Calculated properties

rhombohedral UKF₆ (space group No. 148), (11-20) surface plane, 3.8 Å thick film by HSE => magnetization M 0.12 Bohr magnetons per atom
orthorhombic Co₃B (tricobalt boride) (space group No. 62), (100) surface plane, 7.6 Å thick film by GGA-PBEsol => magnetization M 0.89 Bohr magnetons per atom
monoclinic VHf₂S₂Se₄ (space group No. 8), 2D form, number of layers: 2 by vdW-DF2 => magnetization M 0.12 Bohr magnetons per atom
CaBe2Ge2-type Co₂ThP₂, (100) surface plane, 8.0 Å thick film by GGA-PBEsol => magnetization M 0.00 Bohr magnetons per atom